orthorhombic C1 N1 Nb1 Ta1 in No. 25 / PET-MAD-S 1.6 (machine-learned potential) / volume 11 Å3/atom
tetragonal K2 Nb1 O6 Ta1 in No. 123, +1% biaxial strain in the (001) plane / PET-OMat-S (machine-learned potential) / volume 13 Å3/atom
potassium chloride / SCAN / hole effective mass (harmonic mean over directions) 1.699 m0
monoclinic aluminium chloride in No. 12, +2.4% biaxial strain in the (001) plane, other dimensions held / LDA / CBM effective mass 0.48 m0
HfNbC2 in P4/mmm / PBEsol / volume 12 Å3/atom
Cr3Mn3Pt2 in P-6m2 / MACE-MPA-0 (machine-learned potential) / softest optical mode frequency at q = 0 (negative if unstable) 82.04 cm⁻¹
hexagonal As2 C1 Ca3 Ti1 in No. 187, at 4 GPa / PBE (remark: not the ground state) / (V − V0)/V0 -6.396 %
rhombohedral Ge1 Hf2 O8 Zr1 in No. 160 / MACE-MPA-0 (machine-learned potential) / formation energy from the elements -3.0 eV atom⁻¹